(010) MgBe2Te3 surface in Cc, 18.9 Å film | r²SCAN | IP 5.53 eV
(010) Sn4OF6 surface in P212121, 10.7 Å film | r²SCAN | IP 5.77 eV
(110) cubic calcium hexafluorozirconate surface in Fm-3m, 12.0 Å film | r²SCAN | IP 9.18 eV
NaTaN2 in I-42d, (110) surface, 7.5 Å film | PBEsol | IP 3.86 eV
(100) BeZn2Te3 surface in Imm2, 8.4 Å film | PBEsol | IP 5.23 eV
(001) Ra2PdO3 surface in Immm, 6.7 Å film | HSE12s (remark: doubtful: this k-mesh is coarse for a metal) | IP 3.15 eV
InSbGeTe4 in R3m, sheet, 2 layers | r2SCAN+rVV10 (remark: doubtful) | IP 5.49 eV
(100) Sc6AlN7 surface in C2/m, 9.8 Å film | r²SCAN | IP 3.66 eV
(11-20) CdGaSbSe surface in R3m, 15.1 Å film | HISS+SOC | IP 5.40 eV
Hg3Se2Te in Cc, (010) surface, 6.7 Å film | PBEsol | IP 5.13 eV
(010) HgZn4S2Te3 surface in Cm, 8.3 Å film | HSE06 | IP 5.90 eV
(100) Cs2TlVSe4 surface in I-42m, 8.4 Å film | vdW-DF2 | IP 5.36 eV
SrGeN2 in P21/c, (001) surface, 5.2 Å film | PBEsol | IP 3.40 eV
GeO, Al substituting for Ge in a sheet, 25% Al | LAK (remark: doubtful) | IP 4.27 eV
lithium hexafluoroplumbate (Li2PbF6) in P-31m, (11-20) face, 10.1 Å film | HISS | IP 9.97 eV
BaYCuSe3 in P21/m, (010) surface, 6.1 Å film | vdW-DF-C09 | IP 4.14 eV
(101) Ca4InSb surface in P4/mmm, 4.3 Å film | PBEsol | IP 2.51 eV
(100) CdHg2Te3 surface in I-4m2, 9.2 Å film | LDA | IP 5.26 eV
InAt3 in C2/m, sheet, 1 layer | r2SCAN+SOC | IP 5.14 eV
CuMoO4 in Cmcm, (110) surface, 9.6 Å film | HSE06 (remark: doubtful) | IP 6.13 eV
SrBiO3, (11-20) slab, about 12 Å thick (on the ordered crystal's own axes), with Se for the outermost O | HSE06 | IP 6.61 eV
InAlS3, phosphorus-on-sulfur substitution (P_S) (site 1 of 3) in a sheet, 1 in 24 | HISS (remark: doubtful) | IP 7.38 eV
(010) FeCr2Se4 surface in C2/m, 3.6 Å film | HSE06 | IP 5.65 eV
(110) SrPbSe2 surface in P4/mmm, 12.3 Å film | r²SCAN | IP 4.38 eV
(11-20) Li4ZnN2 surface in R-3m, 5.4 Å film | PBEsol | IP 3.87 eV
RhPCl2 in P3m1, sheet, 1 layer | vdW-DF2 (remark: doubtful) | IP 7.53 eV
rubidium difluoroiodate (RbIO2F2) in Pca21, (100) face, 4.2 Å film | PBEsol | IP 6.81 eV
Sn3GeSSe7 in Cm, nanosheet, 1 layer | HSE06+D3 | IP 6.47 eV
In4S2Se3Te in Pm, sheet, 1 layer | LDA (remark: doubtful) | IP 5.79 eV
MgZn2Te3 in I-4m2, (100) surface, 4.4 Å film | MS0 | IP 5.71 eV
Na4InBr5, (100) slab, about 14 Å thick ({310} on the underlying cubic axes), with Ag for the outermost Na | r²SCAN | IP 4.69 eV
(11-20) Ca4N2ClI surface in R-3m, 5.5 Å film | SOGGA | IP 3.02 eV